Calculated properties

vdW-DF2 predicts that Ti4C3 in Cmmm has a N(E) within ~0.2 eV of EF of 0.472 states/eV per atom.